Computed values

1. trigonal hafnium nitride (Hf5N4) [#164]: r2SCAN+D4 energy of formation -1.78 eV per atom